Calculated properties

Cd2ZnSe3, (110)-cut slab, thickness ≈ 8 Å, indexed as {21-30} in the underlying hexagonal cell, S substituted for the outermost Se | DFT (PBEsol) | avg. NN distance r_NN 2.444 Å | geometric thickness (center to center of the outermost atoms) 7.118 Å | minimum distance d_min from a substitution site to any atom in the rest of the slab 2.290 Å
SnSiGe2 in P3m1, no. 156, Bi replacing Ge (Bi_Ge) (site 2 of 8), 1 of 24 replaced | DFT (LDA) (remark: doubtful: it includes the strain energy of another functional's geometry) | substitution energy E_sub 1.1 eV